DFT results

Compound & Symmetry & Case & Theory & Remark & Equilibrium activation energy of diffusion by V vacancies, from its most stable site (V-rich) [eV] & Equilibrium activation energy of diffusion by V vacancies, from its most stable site (N-rich) [eV] \\
\hline
NV₂ & P-31m & Au impurity, chemical-potential range limited by precipitation of the pure elements or by vacancies forming spontaneously, without other compounds as competing phases & DFT-r2SCAN & this method missed its lab check; this route is in doubt & 4.82 & 3.18 \\
NV & P-6m2 & K impurity, chemical-potential range limited by precipitation of the pure elements or by vacancies forming spontaneously, without other compounds as competing phases & PBEsol on r2SCAN geometries & the same calculation in r2SCAN missed its lab check; a structure wasn't relaxed in its final electronic state; this route is in doubt & 6.69 & 3.93 \\